Computed values

DFT-r2SCAN gives Ge$_{2}$Hf$_{3}$Mn$_{3}$Si in P$\bar{6}$2m, No. 189 an electric field gradient V$_{zz}$ at Hf of -6.12 ×10²¹ V/m², an asymmetry parameter of the electric field gradient at Hf of 0.05, a magnitude of the Hf quadrupole coupling constant of 498 MHz, a maximum hafnium nuclear quadrupole resonance (NQR) frequency of 107 MHz, an electric field gradient V$_{zz}$ at Mn of 1.18 ×10²¹ V/m² and an asymmetry parameter of the electric field gradient at Mn of 0.05.